With SOGGA, we obtain for neutral interstitial helium (He(i)) in monoclinic Ca2FeSbO6 (P21/c, no. 14) (40-atom cell, chemical potentials of the pure elements) (remark: not the ground state; doubtful: it includes the strain energy of another functional's geometry) a formation energy E_f of 1.62 eV.

Calculations on a neutral In-on-Sr antisite (18-fold site) in Sr5InAl8 (R-3m) (28-atom cell, from the pure elements) with MACE-MPA-0 (machine-learned potential) yield a formation energy E_f of 1.04 eV.

Calculations on a neutral chlorine interstitial (Cl(i)) in cubic Sn2F3Cl (P213, no. 198) (24-atom cell, chemical potentials of the pure elements) with MACE-MPA-0 (machine-learned potential) yield a formation energy E_f of -0.33 eV.

With r²SCAN, we obtain for a neutral Co vacancy in GdCo2Ge2 (I4/mmm) (30-atom cell, from the pure elements) (remark: doubtful) a formation energy E_f of 0.57 eV.

With r2SCAN+rVV10, we obtain for a neutral C interstitial in Pd6CuGa (P4/mmm) (32-atom cell, from the pure elements) a formation energy E_f of 1.74 eV.

With r²SCAN, we obtain for a neutral tin antisite on the mercury site (Sn(Hg)) in orthorhombic EuHgSnS4 (Ama2, no. 40) (28-atom cell, chemical potentials of the pure elements) a formation energy E_f of 0.00 eV.

Calculations on a neutral copper antisite on the calcium site (Cu(Ca)) (3-fold site) in monoclinic SrCa2Cu2 (Cc, no. 9) (30-atom cell, chemical potentials of the pure elements) with r²SCAN yield a formation energy E_f of 1.20 eV.

With r2SCAN+SOC, we obtain for a neutral copper monovacancy (V(Cu)) in rhombohedral MgSc4Ir2Cu (R-3m, no. 166) (32-atom cell, chemical potentials of the pure elements) (remark: doubtful: it includes the strain energy of another functional's geometry) a formation energy E_f of 0.42 eV.